tantalum tungsten silicide TaWSi$_{4}$ (#65)
functional: r2SCAN
volume: 13.9 Å³ per atom

HgZnTe2 (R3m), +2.4% biaxial strain in the (0001) plane, other dimensions held
functional: PBEsol
lowest zone-center optical phonon frequency (negative if imaginary): 27.44 cm⁻¹

Pb2ZrTiO6 (Pmm2)
functional: RPBE
remark: doubtful: it relaxed to a cell whose proportions differ from the given one's by over 8%
volume: 15.3 Å³ per atom

Zr$_{5}$C$_{3}$Si$_{2}$ (#166), at 3 GPa
functional: LDA
remark: doubtful: the average over energy may be far from the value at the Fermi level itself, and can even change the other way
mean density of states in a window of roughly ±0.2 eV centred on E$_{F}$: 0.281 states/eV per atom

barium zirconium tin oxide Ba$_{2}$ZrSnO$_{6}$ (#123), +1.5% biaxial strain in the (100) plane
functional: WC
volume: 14.8 Å³ per atom

SiGe5 (I-4m2), at 4.5 GPa
functional: LDA
remark: without LO-TO splitting
highest optical phonon frequency at Γ: 423 cm⁻¹

lead tin arsenide PbSnAs$_{2}$ (#160)
functional: TPSS
calculated E$_{gap}$: 0.23 eV

gold thallium oxide AuTlO$_{2}$ (#194)
functional: r2SCAN
remark: doubtful
mean density of states in a window of roughly ±0.2 eV centred on E$_{F}$: 0.255 states/eV per atom